DFT results

Q: What does r2SCAN meta-GGA give for monoclinic Ta2V4C3As3 in C2/c?
A: The states at the Fermi level per eV per atom of its element (Ta 5d) is 0.29, the states at the Fermi level per eV per atom of its element (V 3d) is 1.05, the states at the Fermi level per eV per atom of its element (C 2p) is 0.066, the states at the Fermi level per eV per atom of its element (As 4s) is 0.013 and the states at the Fermi level per eV per atom of its element (As 4p) is 0.13.